Simulation summary

| compound | space group | case | method | remark | result |
|---|---|---|---|---|---|
| orthorhombic MoPt4Zr | Pmmm | - | DFT-LDA | - | electronic DOS in a window of about ±0.2 eV centered on the Fermi energy 0.632 states/eV per atom |
| tetragonal Cd3FeIr2 | P4/mmm | in the FeIr2Al3 lattice | MS2 | - | electronic DOS in a window of about ±0.2 eV centered on the Fermi energy 0.427 states/eV per atom; spin polarization near EF -39.32 %; maximum atom-resolved spin moment 2.381 Bohr magnetons |
| tetragonal ordered W0.5Mo1.5Nb | P4/mmm | - | DFT (PBEsol) | - | electronic DOS in a window of about ±0.2 eV centered on the Fermi energy 0.530 states/eV per atom; Voigt–Reuss–Hill shear modulus 105.2 GPa; Young's modulus (Voigt–Reuss–Hill average) 277.1 GPa; second-order elastic constant C11 443.9 GPa; second-order elastic constant C12 160.6 GPa; second-order elastic constant C13 158.1 GPa |
| Ru2Ni | I4/mmm | - | WC | - | electronic DOS in a window of about ±0.2 eV centered on the Fermi energy 1.225 states/eV per atom; mean Fermi velocity ⟨vF⟩ 3.719 10⁵ m/s |
| rhombohedral Ca2IrNi | R3m | - | rVV10 | - | electronic DOS in a window of about ±0.2 eV centered on the Fermi energy 1.153 states/eV per atom; mean Fermi velocity ⟨vF⟩ 2.064 10⁵ m/s; spin polarization near EF -18.22 %; maximum atom-resolved spin moment 0.107 Bohr magnetons |
| Ta2Ir | I4/mcm | - | vdW-DF-C09 | - | electronic DOS in a window of about ±0.2 eV centered on the Fermi energy 0.839 states/eV per atom |
| cubic PdSi2 | Fm-3m | - | r2SCAN meta-GGA | - | electronic DOS in a window of about ±0.2 eV centered on the Fermi energy 0.276 states/eV per atom; mean Fermi velocity ⟨vF⟩ 8.394 10⁵ m/s |
| CrB-type SiY | - | - | MS2 | - | electronic DOS in a window of about ±0.2 eV centered on the Fermi energy 0.503 states/eV per atom; mean Fermi velocity ⟨vF⟩ 4.570 10⁵ m/s |
| FeCu2Ga4 | I4/mmm | - | DFT (PBEsol) | - | electronic DOS in a window of about ±0.2 eV centered on the Fermi energy 0.457 states/eV per atom; Voigt–Reuss–Hill shear modulus 58.28 GPa; Young's modulus (Voigt–Reuss–Hill average) 151.8 GPa; second-order elastic constant C11 228.2 GPa; second-order elastic constant C12 51.14 GPa; second-order elastic constant C13 101.5 GPa |
| cubic AuMg3N | Pm-3m | - | HSE06 hybrid DFT | - | electronic DOS in a window of about ±0.2 eV centered on the Fermi energy 0.246 states/eV per atom; Voigt–Reuss–Hill shear modulus 52.82 GPa; Young's modulus (Voigt–Reuss–Hill average) 132.5 GPa; second-order elastic constant C11 152.7 GPa; second-order elastic constant C12 58.22 GPa; second-order elastic constant C44 56.91 GPa |
| tetragonal AgO2Sr | P4/mmm | - | r2SCAN meta-GGA | - | electronic DOS in a window of about ±0.2 eV centered on the Fermi energy 0.153 states/eV per atom; mean Fermi velocity ⟨vF⟩ 8.421 10⁵ m/s; Voigt–Reuss–Hill shear modulus 53.59 GPa; Young's modulus (Voigt–Reuss–Hill average) 137.5 GPa; second-order elastic constant C11 277.4 GPa; second-order elastic constant C12 112.2 GPa |
| tetragonal AuGeYZn2 | I4mm | - | HSE06 hybrid DFT | - | electronic DOS in a window of about ±0.2 eV centered on the Fermi energy 0.215 states/eV per atom |
| orthorhombic HfN2Ti2 | Immm | pressure: 2.5 GPa | vdW-DF3-opt2 | - | electronic DOS in a window of about ±0.2 eV centered on the Fermi energy 0.402 states/eV per atom |
| tetragonal Ge2LaMnPd | I-4m2 | +2% (110) biaxial strain, out-of-plane dimension fixed | r2SCAN meta-GGA | - | electronic DOS in a window of about ±0.2 eV centered on the Fermi energy 0.318 states/eV per atom; spin polarization near EF 10.95 %; maximum atom-resolved spin moment 4.057 Bohr magnetons; E_strained − E_unstrained 10.44 meV per atom; mean biaxial stress (tension positive) 4.075 GPa |
| monoclinic AuBiMg | C2/m | in the AgMgBi lattice | MS-PBEl | - | electronic DOS in a window of about ±0.2 eV centered on the Fermi energy 0.302 states/eV per atom |
| Ti4ZnInO2 | P-6m2 | - | vdW-DF3-opt1 | - | electronic DOS in a window of about ±0.2 eV centered on the Fermi energy 0.665 states/eV per atom |
| cubic AlNb6V | Pm-3 | - | HSE06 hybrid DFT | - | electronic DOS in a window of about ±0.2 eV centered on the Fermi energy 0.745 states/eV per atom |
| rhombohedral BNb2 | R3m | - | HISS | - | electronic DOS in a window of about ±0.2 eV centered on the Fermi energy 0.466 states/eV per atom |
| rhombohedral CGaTa2 | R-3m | - | r²SCAN+D3(BJ) | - | electronic DOS in a window of about ±0.2 eV centered on the Fermi energy 0.452 states/eV per atom; mean Fermi velocity ⟨vF⟩ 5.303 10⁵ m/s |
| tetragonal Au4Si | I-42m | - | DFT (PBEsol) | - | electronic DOS in a window of about ±0.2 eV centered on the Fermi energy 0.127 states/eV per atom; Drude plasma energy ħω_p averaged over directions 3.795 eV; Drude plasma frequency for light polarized in the basal plane 3.559 eV; unscreened plasma frequency along c 4.227 eV; orientation-averaged ρλ product 31.08 10⁻¹⁶ Ω m²; resistivity–mean free path product in the basal plane 33.42 10⁻¹⁶ Ω m² |
| tetragonal AuBaSnZn2 | I4mm | - | AM05 | - | electronic DOS in a window of about ±0.2 eV centered on the Fermi energy 0.403 states/eV per atom |
| hexagonal BaH6NiZn | P-6m2 | - | DFT-LDA | - | electronic DOS in a window of about ±0.2 eV centered on the Fermi energy 0.104 states/eV per atom |
| hexagonal Au3Nb | P6_3/mmc | - | HSE06 hybrid DFT | - | electronic DOS in a window of about ±0.2 eV centered on the Fermi energy 0.702 states/eV per atom |
| Zr2SSe2Te | P3m1 | - | BEEF-vdW | - | electronic DOS in a window of about ±0.2 eV centered on the Fermi energy 0.246 states/eV per atom |
| RbLiZnF6 | P312 | on the lattice of RbLiHgF6 | HSE03 | - | electronic DOS in a window of about ±0.2 eV centered on the Fermi energy 1.101 states/eV per atom |
| cubic MoTaTiW | F-43m | - | DFT (PBEsol) | - | electronic DOS in a window of about ±0.2 eV centered on the Fermi energy 1.163 states/eV per atom; mean Fermi velocity ⟨vF⟩ 5.238 10⁵ m/s; Voigt–Reuss–Hill shear modulus 59.41 GPa; Young's modulus (Voigt–Reuss–Hill average) 163.7 GPa; second-order elastic constant C11 315.4 GPa; second-order elastic constant C12 177.3 GPa |
| tetragonal AgCu2Pd | P4/mmm | in the PdCu2In lattice | MS2 | doubtful | electronic DOS in a window of about ±0.2 eV centered on the Fermi energy 0.320 states/eV per atom |
| cubic AgAsPt | F-43m | - | HSE03+SOC | - | electronic DOS in a window of about ±0.2 eV centered on the Fermi energy 0.419 states/eV per atom; mean Fermi velocity ⟨vF⟩ 8.083 10⁵ m/s |
| cubic CoFeSnV | F-43m | - | r²SCAN-L | - | electronic DOS in a window of about ±0.2 eV centered on the Fermi energy 0.436 states/eV per atom; mean Fermi velocity ⟨vF⟩ 2.247 10⁵ m/s; spin polarization near EF 75.15 %; maximum atom-resolved spin moment 1.167 Bohr magnetons |
| orthorhombic PtSi | Pnma | +3% equibiaxial strain in (100) | HSE06 hybrid DFT | - | electronic DOS in a window of about ±0.2 eV centered on the Fermi energy 0.189 states/eV per atom; E_strained − E_unstrained 26.29 meV per atom; mean biaxial stress (tension positive) 9.158 GPa |
| orthorhombic ordered Sr0.5Ca0.5Fe2Ge2 | Cmmm | - | DFT (PBEsol) | - | electronic DOS in a window of about ±0.2 eV centered on the Fermi energy 0.882 states/eV per atom; spin polarization near EF -60.56 %; Voigt–Reuss–Hill shear modulus 50.05 GPa; Young's modulus (Voigt–Reuss–Hill average) 128.4 GPa; maximum atom-resolved spin moment 1.104 Bohr magnetons; νH 0.283 |
| V4Rh | C2/m | - | BEEF-vdW | - | electronic DOS in a window of about ±0.2 eV centered on the Fermi energy 0.923 states/eV per atom |